[r2SCAN] Cu2O (dicopper oxide) [I4_1/amd]: magnetization M = 0.00 μ_B/atom
[r2SCAN] SnB4O7 [Cc]: G-modulus = 20 GPa, elastic modulus = 50 GPa
[r²SCAN+rVV10] PbZn(BO3)2 [P2/c], (11-4) surface (remark: about 0.4 eV less on a face of like energy): IE (semilocal DFT) = 7.48 eV, semilocal EA = 5.96 eV
[HSE06] Y2MgZrO6 [P2_1/c]: magnetization M = 0.00 μ_B/atom